{"compound": "MnZn2O3", "space_group": "Cc", "method": "WC", "maximum atom-resolved spin moment [μ_B]": 4.321}